First-principles data

Within DFT-r2SCAN, La<sub>4</sub>NiGa<sub>12</sub> [Im-3m, no. 229] is found to have an average Bader volume of La of 21.6 Å3, an average Bader volume of Ni of 16.8 Å3 and an average Bader volume of Ga of 20.4 Å3.
Within r²SCAN+rVV10, C<sub>10</sub>H<sub>11</sub>NOS [P-1, no. 2] is found to have an average Bader volume of C of 8.9 Å3, an average Bader volume of H of 6.1 Å3, an average Bader volume of O of 18.2 Å3, an average Bader volume of N of 11.0 Å3 and an average Bader volume of S of 26.0 Å3.
AmHg2Cd [Fm-3m] was studied in DFT-r2SCAN, where its average Bader volume of Am equals 22.0 Å3, its average Bader volume of Hg equals 26.7 Å3 and its average Bader volume of Cd equals 22.0 Å3.
Within r²SCAN+rVV10, C<sub>13</sub>H<sub>16</sub>S<sub>5</sub> [P2<sub>1</sub>, no. 4] is found to have an average Bader volume of C of 8.7 Å3, an average Bader volume of H of 6.8 Å3 and an average Bader volume of S of 26.4 Å3.
Within DFT-r2SCAN, Ca<sub>3</sub>Zn<sub>2</sub>Ga<sub>2</sub> [Pbcm, no. 57] is found to have an average Bader volume of Ca of 15.8 Å3, an average Bader volume of Zn of 25.0 Å3 and an average Bader volume of Ga of 33.2 Å3.
TaNb<sub>5</sub>Sb<sub>2</sub> [P-4m2, no. 115] was studied in DFT-r2SCAN, where its average Bader volume of Ta equals 17.8 Å3, its average Bader volume of Nb equals 16.7 Å3 and its average Bader volume of Sb equals 23.0 Å3.
Within DFT-r2SCAN, Rh<sub>2</sub>Ta<sub>9</sub>S<sub>6</sub> [P-62m, no. 189] is found to have an average Bader volume of Rh of 19.4 Å3, an average Bader volume of Ta of 14.7 Å3 and an average Bader volume of S of 22.3 Å3.
Within r²SCAN+rVV10, C24H38N8O8 [P-1] is found to have an average Bader volume of C of 9.6 Å3, an average Bader volume of H of 4.9 Å3, an average Bader volume of O of 18.4 Å3 and an average Bader volume of N of 14.1 Å3.
Within DFT-r2SCAN, VRhIr<sub>6</sub> [P4/mmm, no. 123] is found to have an average Bader volume of V of 8.4 Å3, an average Bader volume of Rh of 12.8 Å3 and an average Bader volume of Ir of 15.1 Å3.
Within r²SCAN+rVV10, Cs5LiBi2 [P63/mmc] is found to have an average Bader volume of Cs of 47.1 Å3, an average Bader volume of Li of 5.2 Å3 and an average Bader volume of Bi of 81.7 Å3.
Within r²SCAN+rVV10, CaMgBr<sub>4</sub> [C2/m, no. 12] is found to have an average Bader volume of Ca of 13.4 Å3, an average Bader volume of Mg of 6.1 Å3 and an average Bader volume of Br of 39.0 Å3.
Within r²SCAN+rVV10, C<sub>12</sub>H<sub>11</sub>IO [P-1, no. 2] is found to have an average Bader volume of C of 9.9 Å3, an average Bader volume of H of 6.8 Å3, an average Bader volume of O of 13.3 Å3 and an average Bader volume of I of 46.2 Å3.
Sr<sub>3</sub>MgPt<sub>3</sub> [Cmcm, no. 63] was studied in DFT-r2SCAN, where its average Bader volume of Sr equals 20.2 Å3, its average Bader volume of Mg equals 9.7 Å3 and its average Bader volume of Pt equals 35.8 Å3.
CsK<sub>3</sub>Zn<sub>2</sub>Sn<sub>2</sub> [Pm, no. 6] was studied in DFT-r2SCAN, where its average Bader volume of Cs equals 42.6 Å3, its average Bader volume of K equals 26.5 Å3, its average Bader volume of Zn equals 32.2 Å3 and its average Bader volume of Sn equals 57.6 Å3.
La<sub>3</sub>CuO<sub>6</sub> [P2/m, no. 10] was studied in DFT-r2SCAN, where its average Bader volume of La equals 18.1 Å3, its average Bader volume of Cu equals 11.5 Å3 and its average Bader volume of O equals 13.8 Å3.
Within DFT-r2SCAN, SrNi<sub>4</sub>As<sub>3</sub> [P4/mmm, no. 123] is found to have an average Bader volume of Sr of 18.8 Å3, an average Bader volume of Ni of 12.7 Å3 and an average Bader volume of As of 21.1 Å3.